Within r2SCAN meta-GGA, an O atom (bonded to 2 In, 1 Ga and 1 Zn; 3.04 Å from the defect) at interstitial H (charge -1; as a hydroxyl; nearest metals Zn at 2.4 Å, In at 2.5 Å, Zn at 2.7 Å, Zn at 2.7 Å and In at 2.9 Å) in In-Ga-Zn oxide (amorphous, 2:1:2 metal atomic ratio) (remark: not checked against measurements; a learned potential made the glass; metals trap two of the electrons, and in HSE06 such forms are almost never as stable as charge +1; includes a lasting rearrangement of the glass; without the cell's charged background, about 0.2 eV higher per unit of positive charge; with the core hole its sign may differ) is found to have an initial-state oxygen 1s core-electron binding energy minus its mean value in the film without defects of 0.15 eV and an O 1s BE shift (initial state only, same atom, defective minus pristine) of 0.34 eV.
Within r2SCAN meta-GGA, an O atom (bonded to 4 In; 3.11 Å from the defect) at interstitial H (charge -1; as a hydroxyl; nearest metals Zn at 2.4 Å, Zn at 2.5 Å, In at 2.6 Å, In at 2.6 Å and In at 2.8 Å) in amorphous In-Zn oxide (In:Zn = 1:2) (remark: not checked against measurements; a learned potential made the glass; it may ionize in a larger cell; metals trap two of the electrons, and in HSE06 such forms are almost never as stable as charge +1; includes a lasting rearrangement of the glass; without the cell's charged background, about 0.2 eV higher per unit of positive charge; with the core hole its sign may differ) is found to have an initial-state oxygen 1s core-electron binding energy minus its mean value in the film without defects of -0.38 eV and an O 1s BE shift (initial state only, same atom, defective minus pristine) of 0.07 eV.
Within r2SCAN meta-GGA, an O atom (bonded to 2 In, 1 Ga and 1 Zn; to 1 In, 1 Ga and 2 Zn without the defect; 2.43 Å from the defect) at an O vacancy (charge +2; the missing O was bonded to 2 In and 1 Zn; nearest metals In at 2.0 Å, In at 2.1 Å, Zn at 2.3 Å, Ga at 3.1 Å and Zn at 3.2 Å) in low-density a-InGaZnO$_{4}$ (ρ = 5.24 g/cm³) (remark: not checked against measurements; a learned potential made the glass; includes a lasting rearrangement of the glass; without the cell's charged background, about 0.2 eV higher per unit of positive charge; with the core hole its sign may differ) is found to have an initial-state oxygen 1s core-electron binding energy minus its mean value in the film without defects of 0.38 eV and an O 1s BE shift (initial state only, same atom, defective minus pristine) of 0.83 eV.
Within r2SCAN meta-GGA, an O atom (bonded to 3 In and 1 Zn; 3.57 Å from the defect) at interstitial H (charge -1; as a hydroxyl; nearest metals In at 2.7 Å, In at 2.7 Å, In at 2.9 Å, In at 3.1 Å and Zn at 3.1 Å) in amorphous In-Zn oxide (In:Zn = 1:1) (remark: not checked against measurements; a learned potential made the glass; it may ionize in a larger cell; metals trap two of the electrons, and in HSE06 such forms are almost never as stable as charge +1; includes a lasting rearrangement of the glass; without the cell's charged background, about 0.2 eV higher per unit of positive charge; with the core hole its sign may differ) is found to have an initial-state oxygen 1s core-electron binding energy minus its mean value in the film without defects of -0.30 eV and an O 1s BE shift (initial state only, same atom, defective minus pristine) of -0.16 eV.
Within r2SCAN meta-GGA, an O atom (neighbours Zn at 2.00 Å (which has 3 O), In at 2.09 Å (5 O), Zn at 2.17 Å (5 O), Zn at 2.19 Å (4 O); 2.9 Å from the defect) at an O vacancy (charge 0; the missing O was bonded to 2 In and 2 Zn; nearest metals In at 1.6 Å, Zn at 1.8 Å, Zn at 2.1 Å, In at 2.3 Å and Ga at 3.7 Å) in In-Ga-Zn oxide (amorphous, 5:1:6 metal atomic ratio) (remark: not checked against measurements; a learned potential made the glass; with the core hole its sign may differ) is found to have an initial-state oxygen 1s core-electron binding energy minus its mean value in the film without defects of 0.14 eV and an O 1s BE shift (initial state only, same atom, defective minus pristine) of 0.38 eV.
An O atom (neighbours In at 2.05 Å (which has 5 O), In at 2.09 Å (6 O), In at 2.29 Å (4 O); 2.26 Å from the defect) at an O vacancy holding one H (charge -1; as H on metal; the missing O was bonded to 3 In and 1 Zn; nearest metals Ga at 1.6 Å, In at 1.7 Å, In at 2.4 Å, Zn at 3.0 Å and In at 3.6 Å) in amorphous In-Ga-Zn oxide (In:Ga:Zn = 2:1:1) was studied in r2SCAN meta-GGA (remark: not checked against measurements; a learned potential made the glass; metals trap two of the electrons, and in HSE06 such forms are almost never as stable as charge +1; without the cell's charged background, about 0.2 eV higher per unit of positive charge; with the core hole its sign may differ), where its initial-state oxygen 1s core-electron binding energy minus its mean value in the film without defects equals -0.61 eV and its O 1s BE shift (initial state only, same atom, defective minus pristine) equals -0.83 eV.
Within r2SCAN meta-GGA, an O atom (bonded to 1 In and 2 Ga; 2.45 Å from the defect) at an O vacancy (charge +2; the missing O was bonded to 2 In and 1 Ga; nearest metals Ga at 2.0 Å, Ga at 2.4 Å, In at 2.4 Å, In at 3.0 Å and Ga at 3.0 Å) in In-Ga-Zn oxide (amorphous, 1:3:2 metal atomic ratio) (remark: not checked against measurements; a learned potential made the glass; includes a lasting rearrangement of the glass; without the cell's charged background, about 0.2 eV higher per unit of positive charge; with the core hole its sign may differ) is found to have an initial-state oxygen 1s core-electron binding energy minus its mean value in the film without defects of 0.50 eV and an O 1s BE shift (initial state only, same atom, defective minus pristine) of 0.45 eV.
An O atom (bonded to 2 In, 1 Ga and 1 Zn; 3.47 Å from the defect) at interstitial H (charge +1; as a hydroxyl; nearest metals Ga at 2.6 Å, In at 2.6 Å, Ga at 2.7 Å, In at 2.8 Å and In at 3.0 Å) in In-Ga-Zn oxide (amorphous, 2:3:1 metal atomic ratio) was studied in r2SCAN meta-GGA (remark: not checked against measurements; a learned potential made the glass; without the cell's charged background, about 0.2 eV higher per unit of positive charge; with the core hole its sign may differ), where its initial-state oxygen 1s core-electron binding energy minus its mean value in the film without defects equals 0.34 eV and its O 1s BE shift (initial state only, same atom, defective minus pristine) equals 0.30 eV.
Within PBEsol on HSE06 geometries, the model's only O atom bonded to four In in the amorphous InGaZnO4 in a stack of Al$_{2}$O$_{3}$ on InGaZnO$_{4}$ (both amorphous) (remark: atoms' shifts narrowly missed their lab check; one small model of the interface) is found to have an O 1s ΔBE (initial state) vs. the a-InGaZnO$_{4}$ interior average of 0.03 eV.
An O atom (bonded to 1 In and 3 Zn; 3.11 Å from the defect) at an O vacancy holding one H (charge +1; as H on metal; the missing O was bonded to 3 In; nearest metals In at 2.1 Å, In at 2.2 Å, In at 2.9 Å, In at 3.5 Å and Zn at 3.6 Å) in a-InZnO (In:Zn = 1:5) was studied in r2SCAN meta-GGA (remark: not checked against measurements; a learned potential made the glass; without the cell's charged background, about 0.2 eV higher per unit of positive charge; with the core hole its sign may differ), where its initial-state oxygen 1s core-electron binding energy minus its mean value in the film without defects equals 0.40 eV and its O 1s BE shift (initial state only, same atom, defective minus pristine) equals 0.23 eV.
Within r2SCAN meta-GGA, an O atom (bonded to 1 In, 1 Ga and 2 Zn; 2.22 Å from the defect) at interstitial H (charge -1; as H on metal; nearest metals Zn at 1.8 Å, In at 1.8 Å, Ga at 2.3 Å, Zn at 2.6 Å and In at 3.5 Å) in amorphous In-Ga-Zn oxide (In:Ga:Zn = 3:1:2) (remark: not checked against measurements; a learned potential made the glass; usually not the lowest form at this charge; without the cell's charged background, about 0.2 eV higher per unit of positive charge; with the core hole its sign may differ) is found to have an initial-state oxygen 1s core-electron binding energy minus its mean value in the film without defects of 0.48 eV and an O 1s BE shift (initial state only, same atom, defective minus pristine) of -0.35 eV.
Within r2SCAN meta-GGA, an O atom (bonded to 1 In, 1 Ga and 2 Zn; 3.47 Å from the defect) at interstitial H (charge -1; as a hydroxyl; nearest metals Zn at 2.2 Å, Zn at 2.7 Å, In at 2.7 Å, Zn at 2.7 Å and Zn at 2.8 Å) in In-Ga-Zn oxide (amorphous, 1:1:4 metal atomic ratio) (remark: not checked against measurements; a learned potential made the glass; it may ionize in a larger cell; metals trap two of the electrons, and in HSE06 such forms are almost never as stable as charge +1; without the cell's charged background, about 0.2 eV higher per unit of positive charge; with the core hole its sign may differ) is found to have an initial-state oxygen 1s core-electron binding energy minus its mean value in the film without defects of 0.02 eV and an O 1s BE shift (initial state only, same atom, defective minus pristine) of -0.09 eV.
The model's only O atom bonded to one Ga, one Hf and one In in the amorphous InGa3Zn2O8 in a stack of amorphous HfO2 on amorphous InGa3Zn2O8 was studied in PBEsol on HSE06 geometries (remark: atoms' shifts narrowly missed their lab check; one small model of the interface), where its O 1s ΔBE (initial state) vs. the a-InGa$_{3}$Zn$_{2}$O$_{8}$ interior average equals -0.83 eV.
Within r2SCAN meta-GGA, an O atom (of a hydroxyl; neighbours Zn at 1.97 Å (which has 4 O), Zn at 2.05 Å (4 O), In at 2.31 Å (5 O); H at 0.986 Å; 0.99 Å from the defect) at interstitial H (charge -1; as a hydroxyl; nearest metals Zn at 2.4 Å, Zn at 2.4 Å, Zn at 2.5 Å, Ga at 2.8 Å and In at 3.0 Å) in amorphous In-Ga-Zn oxide (In:Ga:Zn = 1:1:2) (remark: not checked against measurements; a learned potential made the glass; it may ionize in a larger cell; metals trap two of the electrons, and in HSE06 such forms are almost never as stable as charge +1; without the cell's charged background, about 0.2 eV higher per unit of positive charge; with the core hole its sign may differ) is found to have an initial-state oxygen 1s core-electron binding energy minus its mean value in the film without defects of 0.61 eV and an O 1s BE shift (initial state only, same atom, defective minus pristine) of 0.19 eV.
Within r2SCAN meta-GGA, an O atom (neighbours Zn at 1.97 Å (which has 4 O), Ga at 1.97 Å (5 O), Zn at 2.03 Å (5 O); 3.22 Å from the defect) at an O vacancy holding two H (charge 0; as two H on metals; the missing O was bonded to 2 Ga and 1 Zn; nearest metals Ga at 1.7 Å, Zn at 1.9 Å, Ga at 2.9 Å, Zn at 3.4 Å and Zn at 3.6 Å) in a-GaZnO (Ga:Zn = 1:5) (remark: not checked against measurements; a learned potential made the glass; includes a lasting rearrangement of the glass; with the core hole its sign may differ) is found to have an initial-state oxygen 1s core-electron binding energy minus its mean value in the film without defects of -0.58 eV and an O 1s BE shift (initial state only, same atom, defective minus pristine) of -0.82 eV.
An O atom (bonded to 2 Ga and 2 Zn; 3.17 Å from the defect) at interstitial H (charge -1; as a hydroxyl; nearest metals Ga at 2.4 Å, Ga at 2.5 Å, Zn at 2.5 Å, Ga at 2.7 Å and Ga at 2.9 Å) in amorphous Ga-Zn oxide (Ga:Zn = 1:1) was studied in r2SCAN meta-GGA (remark: not checked against measurements; a learned potential made the glass; metals trap two of the electrons, and in HSE06 such forms are almost never as stable as charge +1; includes a lasting rearrangement of the glass; without the cell's charged background, about 0.2 eV higher per unit of positive charge; with the core hole its sign may differ), where its initial-state oxygen 1s core-electron binding energy minus its mean value in the film without defects equals 0.07 eV and its O 1s BE shift (initial state only, same atom, defective minus pristine) equals -0.03 eV.